| formula | space group | system | functional | remark | result |
|---|---|---|---|---|---|
| YLuTa2S8 | No. 10 | 2/2 superlattice | LDA | doubtful: it includes the strain energy of another functional's geometry | energy of formation -1.43 eV per atom |
| Zn4S2SeTe | No. 115 | - | GLLB-SC | - | mean electron mass 0.15 electron masses |
| Ti3Sn | No. 223 | - | HSE03 | - | computed band gap 0.00 eV |
| Nb2Ru3Ge2 | No. 160 | - | PET-OMat-S (machine-learned potential) | - | volume 16.2 Å³ per atom |